First-principles data

crystal  symmetry  case  theory  remark  result  lab value
orthorhombic Na<sub>2</sub>MgSnTe<sub>4</sub>  I222  -  r2SCAN+rVV10  -  heat of formation -0.8 eV atom⁻¹  -
orthorhombic HfPtZn  Pnma  (101) facet  r²SCAN  -  E<sub>vac</sub> − E<sub>F</sub> 4.2 eV  -
half-Heusler HfNiPb  -  -  r²SCAN  -  heat of formation -0.4 eV atom⁻¹  -
orthorhombic SrY<sub>2</sub>Se<sub>4</sub>  Pnma  -  r2SCAN+rVV10  -  donor level depth E<sub>C</sub> − E<sub>D</sub> (hydrogenic model) 43.1 meV; donor Bohr radius 10.7 angstrom; total (electronic + ionic) dielectric constant ε<sub>0</sub> for screening of a point charge 15.5  -
rhombohedral KInO<sub>2</sub>  R-3m  -  HSE  -  computed E<sub>g</sub> 3.7 eV  -
ScCoGe  Pnma  -  r²SCAN  -  volume per atom 15 Å3/atom  -
orthorhombic Ir<sub>2</sub>Al<sub>3</sub>  Immm  (110) facet  RPBE  -  RPBE-calculated carbon adsorption energy ΔE_C* 2.901 eV; adsorption energy of CH<sub>3</sub> calculated with the RPBE functional 0.97 eV; energy of adsorption of C minus that of CH<sub>3</sub> using the Hammer–Hansen–Nørskov revised PBE (RPBE) functional 1.93 eV  -
orthorhombic MgZn<sub>2</sub>Te<sub>2</sub>S  Imm2  -  r2SCAN+rVV10  -  net magnetic moment μ 0.0 μB per atom  -
monoclinic Ta<sub>3</sub>O<sub>6</sub>N  Cm  -  r²SCAN  -  net magnetic moment μ 0.0 μB per atom  -
rock-salt ThN  -  ISPIN = 1  r²SCAN  -  crystal density 11.83 g/cm³; crystal binding energy relative to isolated atoms 7.09 eV atom⁻¹; DOS at E<sub>F</sub> 0.51 per eV per atom  ThN (Fm-3m): density 11.9 g/cm³, cohesive energy 1426 kJ/mol (heats of formation)
hexagonal LaMoGe<sub>3</sub>  P6<sub>3</sub>/mmc  -  r²SCAN  -  volume per atom 20 Å3/atom  -
rhombohedral Hf<sub>5</sub>Al<sub>2</sub>C<sub>3</sub>  R-3m  dilute-limit B incorporation  r²SCAN  -  ΔH<sub>sol</sub>(B on C site) -0.64 eV; solution energy of B on the C site at saturation 0.79 eV; misfit volume of substitutional boron on the carbon sublattice 4.0 Å3  -
rhombohedral Sn<sub>2</sub>Ge<sub>4</sub>Te<sub>7</sub>  R-3m  -  r2SCAN+rVV10  -  crystal density 6.31 g/cm³; formation energy ΔE<sub>cp</sub> relative to the most competing phases 27 meV/atom; crystal binding energy relative to isolated atoms 3.24 eV atom⁻¹; DOS at E<sub>F</sub> 0.40 per eV per atom  -
orthorhombic LaCu<sub>4</sub>Si<sub>2</sub>  Cmmm  (041) facet  RPBE  on (041), next to La and Si  RPBE activation energy for N<sub>2</sub> dissociation from the gas phase 1.55 eV; dissociation barrier of adsorbed N<sub>2</sub> (RPBE) 1.68 eV; E<sub>TS</sub> for N<sub>2</sub> dissociation in RPBE 1.55 eV; final-state energy E<sub>FS</sub> for N<sub>2</sub> dissociation (adjacent fragments, RPBE) 0.15 eV  -
tetragonal Mg<sub>8</sub>Hg<sub>7</sub>GeSi<sub>16</sub>As<sub>32</sub>  I-4  -  r2SCANh  -  computed E<sub>g</sub> (with SOC) 0.59 eV; crystal density 4.97 g/cm³; formation energy ΔE<sub>cp</sub> relative to the most competing phases 33 meV/atom  -
orthorhombic Bi<sub>2</sub>SiO<sub>5</sub>  Cmc2<sub>1</sub>  -  r2SCAN's bands and phonons, by Fröhlich's formula  -  Fröhlich α (electron or hole, whichever is larger) with r2SCAN phonons 4.4  -
hexagonal CeIr<sub>3</sub>B<sub>2</sub>  P6/mmm  (0001) facet  r²SCAN  -  surface energy γ 2.1 J/m^2  -
W2O5  P2/m  -  r2SCAN+U  -  heat of formation -2.1 eV atom⁻¹  W2O5 (phase not stated): formation enthalpy -337.9 kcal/mol (298 K)
cubic Lu<sub>2</sub>O<sub>3</sub>  Ia-3  H at an interstitial site  r²SCAN  -  interstitial hydrogen binding energy -2.16 eV; relaxation volume Ω<sub>rel</sub> of an interstitial hydrogen atom 1.3 Å3; change in total magnetic moment of the cell on adding one H atom 1 μB  -
trigonal TiNbGaC  P-3m1  -  r²SCAN  -  elongation of the Wulff shape 1.23; flatness of the equilibrium crystal habit 1; fractional area of the dominant set of symmetry-equivalent faces on the Wulff polyhedron 42 %; area-averaged γ of the equilibrium crystal shape (ECS) 2.26 J/m^2; 5 nm particle formation energy -0.480 eV atom⁻¹; equilibrium morphology sphericity 0.94  -
orthorhombic Zr<sub>3</sub>NiO  Cmcm  (010) facet  r²SCAN  on the Zr side of (010), with the saddle 0.25 eV below the gas  r²SCAN barrier height E<sub>b</sub> for dissociative chemisorption of gaseous H<sub>2</sub> 0 eV  -
trigonal Cs<sub>3</sub>Bi<sub>2</sub>I<sub>6</sub>Cl<sub>3</sub>  P-3m1  (0001) facet  r2SCAN+rVV10  the crystal distorts in a learned potential  electron affinity χ from a semilocal functional 3.85 eV; semilocal IP 6.11 eV  -
Mg2Si2AsP3  C2  -  r²SCAN  -  crystal density 2.64 g/cm³; formation energy ΔE<sub>cp</sub> relative to the most competing phases 2 meV/atom; crystal binding energy relative to isolated atoms 3.72 eV atom⁻¹  -
Hf7TiSn8F48  Fm-3m  -  r2SCAN0  -  computed E<sub>g</sub> 5.2 eV  -